Simulation summary

According to r2SCAN, the C_Si defect near the polar-face SiO2/4H-SiC interface (d = 3.8 Å into 4H-SiC, interface 2: SiO2/C-face 4H-SiC(000-1)) (remark: one site in one model; one charge is only metastable; its depth differs with its charge; the same calculation in HSE06 missed its lab check) has a +1/0 CTL referenced to the 4H-SiC VBM of -0.47 eV.

At the optB88-vdW//rev-vdW-DF2 level, HCO on Cl-precovered Ru(0001) (5.9 Cl/nm²) (supercell area of 1.02 nm²) (remark: the same calculation in rev-vdW-DF2 missed its lab check on clean surfaces; an adsorbed state may be short-lived) shows a change in adsorption energy relative to the clean surface (positive = weaker binding) of 0.15 eV.

According to r2SCAN, a tungsten monovacancy in 2H-WS2 (space group P63/mmc) (N↑ − N↓ equivalent to 0 μB at q = 0 and 1 μB at q = -1) has a configuration-coordinate difference ΔQ between the q = 0 and q = -1 equilibrium geometries of 1.38 amu^½ Å and a maximum atomic displacement between charge states 0 and -1 of 0.06 angstrom.

According to optB88-vdW//rev-vdW-DF2, the reaction CH2CHC* → CHCHC* + H* on Ir(100) (remark: the same calculation in rev-vdW-DF2 missed its lab check) has an E_a from the adsorbed reactant of 0.58 eV.

At the transition-state theory with Eckart tunneling on CCSD(T)//ωB97X-D3(BJ) level, the protolytic elimination of CH4 from SiH(CH3)3 + CH3CH2OH to form SiH(CH3)2(OCH2CH3) in the gas phase (remark: the same calculation in ωB97M-V missed its lab check on rates) shows a base-10 logarithm of the limiting high-pressure rate constant k_∞ in cm³ molecule⁻¹ s⁻¹ at 100 °C of -39.1, a base-10 logarithm of the limiting high-pressure rate constant k_∞ in cm³ molecule⁻¹ s⁻¹ at 200 °C of -34.0, a base-10 logarithm of the limiting high-pressure rate constant k_∞ in cm³ molecule⁻¹ s⁻¹ at 300 °C of -30.6 and a base-10 logarithm of the limiting high-pressure rate constant k_∞ in cm³ molecule⁻¹ s⁻¹ at 400 °C of -28.2.

At the ωB97X-D3(BJ) level, the pre-reactive complex for the protonolysis reaction AlCl3 + HBr → AlBrCl2 + HCl in the gas phase (S = 0) shows an Al-Cl bond length (bond that breaks during the reaction) of 2.09 angstrom, a Mayer bond order of the Al–Cl bond broken in the reaction of 1.21, a H-Br bond length (bond that breaks during the reaction) of 1.43 angstrom, a Mayer bond order of the H–Br bond broken in the reaction of 0.95, an Al-Br internuclear distance for the bond formed in going from reactants to products of 2.62 angstrom and a Mayer bond order of the new Al–Br bond made by the reaction of 0.42.

According to r2SCAN+rVV10, a free-standing (-111) film of 6 cation layers cut from monoclinic (P21/c) Hf0.5Zr0.5O2 (Hf and Zr in alternate planes, 2×1 cell, bare, doped with 2 Y for Hf and 1 O vacancy per 88 Å² cell, dopants in the second cation layer) (remark: this method missed its lab check; includes a move of the O vacancy to the surface) has an E_seg (vs. film center, negative = favorable) of -0.344 eV per Y.

According to r2SCAN+rVV10, the ligand transfer F* + Zn(CH3)2 → CH3* + ZnF(CH3), which hands CH3 to the added Al atom (originally bonded to 5 F) on α-AlF3 (01-12) surface with one additional AlF3 unit on it (1.92 nm² supercell) (remark: not checked against measurements) has a most strongly bound state energy found, relative to the isolated reactants of -1.80 eV and a reaction energy from the most strongly bound state found to the separated products of 2.49 eV.

At the HSE06 level, an iridium substitutional on titanium in rutile (TiO2) (charge 0, spin 1/2, about C2h symmetry, nucleus: Ir with 6 O at 1.96 to 2.02 Å, part of the defect and with the most spin) (remark: transition-metal guests' couplings missed their lab check; the orbital term is left out, and may be large; the isotropic part lacks core polarization; in a test radical the isotropic part was over 25% off the all-electron value) shows an anisotropic ¹⁹³Ir hyperfine constant b (A∥ = a + 2b) of -21.4 MHz.

At the PBE0-D3(BJ)//ωB97X-D3(BJ) level, the pre-reactive complex for the protonolysis reaction WO2(NH2)Cl + NH3 → WO2(NH2)2 + HCl in the gas phase (S = 0) (remark: not checked against measurements) shows a H(298 K) − ΣH(free reactants, 298 K) of -67.0 kJ/mol.

According to HSE06-D3(BJ)//r2SCAN+rVV10 with a ωB97M-V cluster correction, the etch step (*N)2(*NH)SnF + HF(g) + H2O(g) → (*N)2SnF2···*NH2 + H2O(g) (HF adding across the Sn-N back bond (to *NH), with H2O as the proton's relay; Sn in place of the reacting Si atom) on (0001)-oriented β-Si3N4 covered by NH2 and NH species at respective areal densities of 6.0 and 6.0 per nm² (cell area 1.50 nm²) (remark: not checked against measurements) has an E_coads (both molecules before reaction, negative when bound) of -1.38 eV.

At the HSE06 on r2SCAN geometries level, an O atom (bonded to 3 In and 1 Ga; 2.96 Å from the defect) at interstitial H (charge -1; as a hydroxyl; nearest metals Ga at 2.7 Å, Ga at 2.7 Å, In at 2.8 Å, In at 2.8 Å and Ga at 3.2 Å) in amorphous InGaO_x (In/Ga = 3/1) (remark: such values missed their lab check; a learned potential made the glass; metals trap two of the electrons, and in HSE06 such forms are almost never as stable as charge +1; includes a lasting rearrangement of the glass; the sign means little, as η is near 1) shows a ¹⁷O NMR quadrupolar coupling parameter C_Q of -2.12 MHz.

At the r2SCAN+rVV10 level, rock-salt CaO with 1 Zn for Ca in 16 formula units (stress-free) (remark: not checked against measurements) shows an energy ΔE relative to a phase-separated mixture of 0.937 CaO (B1) and 0.063 ZnO (B4) of 43.9 meV per formula unit.

At the r2SCAN level, an N vacancy plus H close to the interface between SiO2 and the (1-100) face of GaN (0.5 Å from interface 1 on the GaN side) (remark: one site in one model; the defect moves or rebonds away from this site; includes a wider rearrangement of the stack; the passivant doesn't stay bonded at the defect; its depth differs with its charge; not checked against measurements) shows a binding energy with respect to free atomic hydrogen (positive if favorable) for a Fermi level at the GaN valence band edge of 2.40 eV.

According to optB88-vdW//rev-vdW-DF2, the elementary step CCCHCHCC* + * → CCHCHCC* + C* on Rh(100) (remark: the same calculation in rev-vdW-DF2 missed its lab check) has an E_a from the adsorbed reactant of 1.33 eV.

According to RPBE on r2SCAN geometries, an added P atom in a-W50Si20N30 (largest-void insertion with ionic relaxation, mean of the per-site values) (remark: the same calculation in r2SCAN missed its lab check; a learned potential made the glass; single hops understate the barrier to diffusion) has an activation energy of the lowest-barrier elementary jump of 1.33 eV and a dissolution energy at the saddle point of the lowest-barrier hop, relative to bulk P of 1.53 eV.

At the transition-state theory on RPBE//r2SCAN+rVV10 level, the ligand transfer F* + BCl3 → Cl* + BFCl2, which hands Cl to a top Al atom (originally bonded to 2 O and 2 F; already with 1 Cl in place of as many F) on fluorinated alpha-Al2O3(0001), 10.2 F/nm² (1.37 nm² supercell) (remark: r2SCAN+rVV10 missed its lab check on barriers; a lower path may exist; the saddle may be that of another motion; the starting surface has a lower form; this method's largest rise lies between other states) shows a log10 of the gas-surface reaction rate per open site in s⁻¹ at 1 Torr and 150 °C, gas phase as the initial state of -33.8, a log10 of the gas-surface reaction rate per open site in s⁻¹ at 1 Torr and 250 °C, gas phase as the initial state of -27.3 and a log10 of the gas-surface reaction rate per open site in s⁻¹ at 1 Torr and 350 °C, gas phase as the initial state of -22.8.

According to binary-encounter-Bethe (BEB) theory on Hartree-Fock orbitals with an ωB97M-V threshold, gaseous GaCl2(iPr-amd) (name: dichloro(N,N'-diisopropylacetamidinato)gallium) (remark: not checked against measurements) has a total electron-impact ionization cross section at 10 eV of 0.268 Å², a total electron-impact ionization cross section at 12 eV of 0.713 Å², a total electron-impact ionization cross section at 15 eV of 3.22 Å², a total electron-impact ionization cross section at 20 eV of 9.96 Å², a total electron-impact ionization cross section at 30 eV of 20.3 Å² and a total electron-impact ionization cross section at 50 eV of 29.3 Å².

According to HSE06 ΔSCF on r2SCAN+rVV10 geometries, a surface O atom (bonded to H and Zn, and to Ga of the adsorbate; 0.6 Å above the adsorbate-free surface's top heavy atom) beside the adsorbed product of the step O-H* + GaCl3 → O-GaCl2* + HCl on hydroxyl-covered wurtzite-type ZnO(0001) bearing 5.6 bridge-bonded OH groups per square nanometer (at a coverage of 0.92/nm²) (remark: its lab check passed, but had no case like this; the slab has an unscreened polarization field; the slab's own field lowers the top's lines by roughly 0.2 eV against the substrate's; the product may have lower forms) has an O 1s core-level binding energy (CLBE, from the surface's pre-adsorption vacuum level, aligned to one measured peak) of 535.51 eV and an O 1s BE shift from the substrate signal of 2.40 eV.

At the optB86b-vdW on r2SCAN geometries level, a germanium substitutional on nickel in Ni2Al3 (space group P-3m1) (chemical-potential range limited by precipitation of the pure elements or by vacancies forming spontaneously, without other compounds as competing phases) (remark: not checked against measurements) shows a solution energy of Ge under Ni-rich conditions, relative to bulk Ge of 2.04 eV and a solution energy of Ge under Al-rich conditions, relative to bulk Ge of 0.50 eV.

At the r2SCAN+rVV10 level, the reaction O-WF5* + AcOH → O-WF4(OAc)* + HF (co-reactant's ligand exchange; following O-H* + WF6 → O-WF5* + HF; the grafted W is bonded to one O of the surface) on OH-terminated α-cristobalite SiO2(101) with 4.9 OH nm⁻² as single silanols (cell area 1.63 nm²) (remark: not checked against measurements) shows a reactant adsorption energy (negative if bound) of -0.97 eV, a ΔE_rxn (separated reactants → separated products) of 0.22 eV, a ΔE from infinitely separated reactants to infinitely separated products for the best of the sites tested of 0.04 eV, a pre-desorption reaction energy E_rxn (vs. separated reactants) of -0.39 eV and an E_des of the gas-phase product of 0.61 eV.

At the ωB97M-V/SMD//B3LYP-D4 level, the H2SO4-induced splitting of the Si–N bond in a water-solvated silicon nitride cluster (SiF3-NHSiH3) (3 additional explicit water molecules, 1 M preassociated etchant, associative pathway) (remark: this method missed its lab check; the change with temperature is unreliable; counts from a minimum that may not be reached; rough, as its top isn't a saddle; ωB97M-V's Si-N barriers are far below those from measured etch rates) shows an activation free energy at 80 °C (largest rise from the reactants or any earlier minimum, on or off the pathway) of 55.5 kJ/mol and a lg(k/s⁻¹) per bond from Eyring theory at 80 °C and c(preassociated etchant) = 1 mol/L of 4.7.

At the r2SCAN level, Mn substituting for Al at the Σ11 (113)[1-10] symmetric tilt grain boundary in L12 Al3Sc (substituting on the most compressed Al site, one solute atom per 1.11 nm²) (remark: not checked against measurements) shows a ΔE_seg from a substitutional site in bulk Al3Sc (negative = attractive) of 0.16 eV.

At the r2SCAN level, hydrogen interstitial defect in a-In-Y-O, In/Y = 5/1 (charge +1, as a hydroxyl whose O is bonded to In at 2.20 Å, In at 2.25 Å, Y at 2.38 Å, Y at 2.92 Å, with the next O 1.78 Å from H) (remark: a learned potential made the glass; this method's wavenumbers just missed their lab check) shows a R_O-H of 0.994 angstrom.